Crystal	Case	Method	Remark	Shortest interfacial C-Ti bond, adsorbate C to substrate Ti [Å]
CF2 + bare TiN(111) (Ti-terminated) system	coverage 1.08 per nm², intact	rev-vdW-DF2	at best metastable, as a reacted form is lower in r2SCAN+rVV10	2.08